DFT results

At the EAM (force field) level, tetragonal PdPt$_2$Ta$_3$ [P4/mmm, tetragonal] (remark: doubtful: it relaxed to a cell whose proportions differ from the given one's by over 8%) shows a lowest optical phonon at the zone centre (negative if imaginary) of 34.76 cm⁻¹.
At the r²SCAN level, orthorhombic Co$_5$Cr$_2$Ta [Cmmm, orthorhombic] shows a volume of 11 Å³ per atom.